Within LDA, the (010) surface of Zr2NiS4 (Cm) (5.5 Å film) (remark: doubtful: it includes the strain energy of another functional's geometry) is found to have a surface energy of 1.31 J/m^2. V₄C₂PS (11-20) (P-6m2) (7.6 Å film) was studied in PET-OMAD-S (machine-learned potential), where its surface energy equals 2.42 J/m^2. Pd substituting for Sn in delta-AuSn (P63/mmc) (25% Pd) was studied in HSE06, where its electronic DOS in a window of about ±0.4 eV centered on the Fermi energy equals 0.377 states/eV per atom. A V_Ti (q = 0) center (site 2 of 3) in AlCu₂Ti (P4mm) (48-atom cell, from the pure elements) was studied in vdW-DF2 (remark: doubtful: it includes the strain energy of another functional's geometry), where its energy of formation equals 2.04 eV. Sn₂Ga₃FeSc₃ (P-62m) was studied in PET-OMat-S (machine-learned potential), where its V/N equals 19.5 Å3/atom. Within PBEsol, a neutral S vacancy (site 2 of 2) in BaHf4S8 (R-3m) (26-atom cell) is found to have an electronic DOS in a window of about ±0.4 eV centered on the Fermi energy of 0.402 states/eV per atom. Within DD-PBE0, a neutral Se-on-W antisite (next to 4 S and 2 Se) in W2S3Se (Imm2) (24-atom cell) is found to have a computed widest band gap in the vicinity of the Fermi level of 0.410 eV and a computed highest occupied to lowest unoccupied eigenvalue gap of 0.309 eV. GaZnNO (Pmc2₁) was studied in PBEsol, where its E_f equals -1.03 eV per atom. A neutral Sb vacancy (site 1 of 2) in La8Sb5Te (I-4) (28-atom cell) was studied in HSE06, where its electronic DOS in a window of about ±0.4 eV centered on the Fermi energy equals 0.851 states/eV per atom. Ni₃CoFe (1 0 0) (I4mm) (7.4 Å film) was studied in r²SCAN, where its surface energy equals 2.54 J/m^2. Within r²SCAN, PdLaSi (I4₁md) is found to have a cell length a of 4.280 Å, a unit-cell edge length c of 14.68 Å, a density of 6.752 g cm⁻³, a mean nearest-neighbour (NN) spacing of 2.710 Å and a shortest interatomic distance of 2.457 Å. Within LDA, a K_Ba center in Ga₆IrBa (P4/mmm) (1 in 4) is found to have an electronic DOS in a window of about ±0.4 eV centered on the Fermi energy of 0.387 states/eV per atom.